tetragonal CsPbI3: theory against experiment

Lattice constant c. Calculations give 6.464 Å with r2SCAN, 6.369 Å with PBEsol and 6.508 Å with PBE. Experiment gives 6.299 Å (β, tetragonal perovskite, high-temperature phase).

Lattice constant a. Calculations give 8.75 Å with r2SCAN, 8.834 Å with PBE and 8.591 Å with PBEsol. In the lab it is 8.827 Å (β, tetragonal perovskite, high-temperature phase).